Computed values

Co3PtPdNi7 (Fmmm) was studied in EAM (force field), where its bulk modulus equals 186 GPa.